First-principles data

Q: What does r2SCAN+rVV10 give for hexagonal La(0001) deposited on rhombohedral Ga₂O₃(0001)?
A: The shortest distance across is 2.43 Å and the interface dipole is -0.285 eV.

Q: What does r2SCAN+rVV10 with HSE06 band edges give for monoclinic Pd₅B₂(100)/cubic ZnS(110) (remark: this method failed a lab check: a barrier's change between two metals on one substrate)?
A: The electron barrier is 1.53 eV and the hole barrier is 1.87 eV.

Task: estimate the r2SCAN+rVV10 result for Ta(110) on a NaTaO₃(001) substrate.
Answer: spacing 1.22 Å

Q: What does r2SCAN+rVV10 with HSE06 band edges give for cubic V₃Sn(110)/cubic BN(110) (remark: this method failed a lab check: a barrier's change between two metals on one substrate)?
A: The electron barrier is 3.08 eV and the hole barrier is 2.71 eV.

Task: estimate the r2SCAN+rVV10 with HSE06 band edges result for cubic Pd₃Sn(100)/cubic CaS(100), fit 2 (remark: this method failed a lab check: a barrier's change between two metals on one substrate).
Answer: electron barrier 1.25 eV and hole barrier 2.15 eV

Task: estimate the r2SCAN meta-GGA result for Ba₃Al/a-HfO₂ (remark: a learned potential made the glass; this method failed a lab check: effective work function on HfO₂).
Answer: effective work function 3.20 eV

Q: What does r2SCAN+rVV10 give for cubic FeCo(110) deposited on orthorhombic LaLuO₃(100)?
A: The shortest distance across is 1.88 Å and the interface dipole is 1.61 eV.

Q: What does r2SCAN+rVV10 with HSE06 band edges give for cubic NaBr(100) on a 6H SiC(101̄0) substrate?
A: The valence offset (film less substrate) is -1.47 eV and the conduction offset (film less substrate) is 0.949 eV.

Q: What does a dielectric-dependent hybrid+SOC give for β-Al0.25In0.25Ga1.5O3/β-Al1.5Ga0.5O3 on β-Al0.5Ga1.5O3(−201)?
A: The electron barrier from the first layer into the second is 1.13 eV, the calculated first layer's gap is 5.12 eV and the calculated second layer's gap is 6.79 eV.

Task: estimate the r2SCAN+rVV10 result for W(110) on Ta-ended TaN(10−12) (tungsten carbide structure).
Answer: work of separation 4.82 J/m², work of adhesion (at most twice the metal's surface energy) 4.82 J/m², contact angle 76.5 degrees and spacing 2.10 Å

Q: What does r2SCAN+rVV10 with HSE06 band edges give for trigonal SnS₂(0001) on a rhombohedral Sb₂Te₃(0001) substrate?
A: The valence offset (film less substrate) is -2.08 eV and the conduction offset (film less substrate) is -0.00623 eV.

Task: estimate the HSE06 with r2SCAN's spin-orbit shift result for the 2D heterostructure MoO₃/PbI₂ (remark: unreliable, as it has next to no gap).
Answer: calculated lower sheet's gap 2.54 eV and calculated upper sheet's gap 3.04 eV

Q: What does r2SCAN+rVV10 with HSE06 band edges give for cubic MgO(100) on a rhombohedral KErS₂(101̄4) substrate (remark: 4f levels left out)?
A: The valence offset (film less substrate) is -0.560 eV and the conduction offset (film less substrate) is 2.93 eV.

Task: estimate the r2SCAN+rVV10 result for hexagonal Mg(101̄0) deposited on hexagonal AlN(101̄0), fit 3.
Answer: shortest distance across 2.01 Å and interface dipole -0.174 eV

Q: What does r2SCAN+rVV10 give for Fm-3m MgO(100) on Pa-3 RuTe2(100)?
A: The work of separation is 0.377 J/m², the shortest distance across is 3.10 Å and the interface dipole is -0.201 eV.

Task: estimate the r2SCAN with HSE06 band edges result for AlTi/a-HfSiO₄ (remark: a learned potential made the glass; doubtful).
Answer: hole barrier 4.81 eV

Task: estimate the r2SCAN meta-GGA result for Al2 Ni2 Sc1 Ta1 [C2/m].
Answer: volume 14.6 Å³/atom

Q: What does a dielectric-dependent hybrid+SOC give for the NaSbO₃/PbTi₀.₂₅Ge₀.₇₅O₃ interface, (001) orientation, at the in-plane lattice constant of LSAT?
A: The hole barrier from the first layer into the second is -1.81 eV, the calculated first layer's gap is 3.63 eV and the calculated second layer's gap is 2.77 eV.

Q: What does r2SCAN+rVV10 give for cubic Rh(111) deposited on cubic TaIr₃(111)?
A: The work of separation is 5.70 J/m², the shortest distance across is 2.68 Å and the contact potential is -0.275 eV.

Q: What does r2SCAN+rVV10 give for Cmcm DyCl3(010) on F-43m ZnS(110)?
A: The work of separation is 0.195 J/m², the shortest distance across is 3.24 Å and the interface dipole is -0.188 eV.

Task: estimate the r2SCAN+rVV10 with HSE06 band edges result for Pm-3m ScRh3(110) on F-43m ZnS(110) (remark: this method failed a lab check: a barrier's change between two metals on one substrate).
Answer: electron barrier 1.46 eV and hole barrier 1.94 eV

Task: estimate the r2SCAN meta-GGA result for AlSr/a-HfO₂ (remark: a learned potential made the glass).
Answer: work function of the parted electrode 2.59 eV and unrelaxed work of separation 2.07 J/m²

Q: What does r2SCAN+rVV10 with HSE06 band edges give for cubic ZnSe(100) on a cubic CaS(100) substrate?
A: The valence offset (film less substrate) is 0.881 eV and the conduction offset (film less substrate) is -0.173 eV.

Task: estimate the r2SCAN+rVV10 result for P63/mmc NbSe2(0001) on P42/nmc Nb4O5(201).
Answer: work of separation 1.52 J/m², shortest distance across 2.59 Å and contact potential 2.07 eV